Simulation summary

Task: estimate the HISS+SOC result for AgHgInS3 [#8].
Answer: atomic volume 25 A^3/atom

Q: What does HSE06 give for BaPbSe2 [P63/mmc]?
A: The atomic volume is 33 A^3/atom.